DFT results

Crystal & Space group & System & Method & Remark & Total (electronic + ionic) dielectric constant & expt. \\
\hline
GaAlP2 & P-4m2 & -0.75% uniaxial strain along [001] & PBEsol & - & 12 & - \\
scrutinyite-type SnO$_{2}$ & - & biaxial ε$_{∥}$ = -2%, (010) plane & PBEsol & - & 13 & unstrained SnO2 (cassiterite, P42/mnm): static permittivity 14 (natural mineral grains) \\
orthorhombic Mg$_{2}$CdZn$_{2}$O$_{5}$ & Imm2 & - & r2SCAN & - & 8 & - \\
ilmenite-type ZnSiO$_{3}$ & - & - & r2SCAN & - & 12 & - \\
antifluorite Rb$_{2}$S & - & - & PBEsol & - & 6 & - \\
tetragonal InPS$_{4}$ & I$\bar{4}$ & +2% biaxial strain in (001), no Poisson relaxation & PBE & - & 9 & - \\
tetragonal ordered Sn$_{0.5}$Si$_{0.5}$O$_{2}$ & I$\bar{4}$ & +1% biaxial strain in (110), no Poisson relaxation & PBEsol & - & 5 & - \\
wurtzite MgO & P63mc & at 1.5 GPa & PBEsol & - & 7 & MgO (phase not stated) at ambient pressure: static permittivity 9.65 (298 K, 10 kHz to 1 MHz) \\
rhombohedral ordered In$_{0.5}$Sc$_{0.5}$N & R3m & using the InAlN$_{2}$ cell parameters & PBEsol & - & 11 & - \\
Ba2ZrTiO6 & Fm-3m & - & PBE & - & 389 & - \\
low quartz (SiO$_{2}$) & - & biaxial ε$_{∥}$ = -3%, (0001) plane & PBEsol & - & 5 & unstrained SiO2 (hexagonal, P3121): static permittivity 4.5 (at 1 MHz) \\
cubic cesium chloroplatinate & Fm$\bar{3}$m & - & PBE & - & 6 & - \\
hexagonal ordered MgCl$_{1.5}$Br$_{0.5}$ & P$\bar{6}$m2 & - & r2SCAN & - & 7 & - \\
double perovskite Ba$_{2}$ScNbO$_{6}$ & - & - & PBE & - & 65 & Ba2ScNbO6 (phase not stated): static permittivity 35.7 (ceramic, microwave) \\
LiZnPS4 & I-4 & at 0.5 GPa & PBE & - & 8 & - \\
cubic SrTiO$_{3}$ & Pm$\bar{3}$m & under an applied pressure of 12 GPa & PBE & doubtful & 243 & SrTiO3 (Pm-3m) at ambient pressure: static permittivity 320 (ceramic, at 50 Hz, zero-bias value, Schering bridge) \\
monoclinic Y$_{2}$ScInN$_{4}$ & C2/m & +2.4% axial strain along [001] at fixed cross-section & PBEsol & - & 58 & - \\
wurtzite ZnSe & P6$_{3}$mc & +1% [0001] uniaxial strain & PBEsol & doubtful & 10 & unstrained ZnSe (F-43m): static permittivity 9.1 (unclamped) \\
phenacite-type Ge$_{3}$N$_{4}$ & - & -1.6% [0001] uniaxial strain & PBE & - & 10 & Ge3N4 (phase not stated): static permittivity 6.5 (film) \\
B1 MgS & - & shear strain of +5.4% between the [001] and [110] directions & PBE & - & 16 & unstrained MgS (rock salt, Fm-3m): static permittivity 11 \\
NaCl-type AgCl & - & - & LDA & - & 11 & static permittivity 12.3 (cerargyrite) \\
TiO2 & P3221 & on the lattice of SnO2 & PBE & - & 9 & unstrained TiO2 (phase not stated): static permittivity 90 (ceramic, typical value, at 60 Hz) \\
hexagonal LaCl$_{3}$ & P6$_{3}$/m & biaxial ε$_{∥}$ = -0.8%, (0001) plane & PBE & - & 10 & unstrained LaCl3 (hexagonal, P63/m): static permittivity 8.02 (single crystal, in the basal plane, 82 K, IR reststrahlen reflection fit) \\
vacancy-ordered double perovskite Cs$_{2}$TeCl$_{6}$ & - & under an applied pressure of 3 GPa & r2SCAN & - & 6 & - \\
monoclinic Cu$_{2}$GaAlO$_{4}$ & P2/m & using the Cu$_{2}$InAlO$_{4}$ cell parameters & PBEsol & doubtful & 12 & - \\
matlockite-type BiOI & - & - & PBE+D3(BJ) & - & 44 & - \\
hexagonal delafossite CuScO$_{2}$ & - & - & PBE & - & 14 & - \\
hexagonal Li$_{3}$Bi & P6$_{3}$/mmc & -0.8% [0001] uniaxial strain & PBE & doubtful & 14 & - \\
LuScO2Br2 & P4mm & -3.6% biaxial strain in the (001) plane & PBE+D3(BJ) & - & 14 & - \\
monoclinic ZnAl$_{6}$SiN$_{8}$ & Pm & - & PBE & - & 9 & - \\
w-BN & P6$_{3}$mc & +2.4% axial strain along [1$\bar{1}$00] at fixed cross-section & PBE & - & 7 & unstrained BN (phase not stated): static permittivity 4.1 (298 K) \\
Mg3Y2As4 & P-43m & +0.75% biaxial strain in the (001) plane & PBE & - & 12 & - \\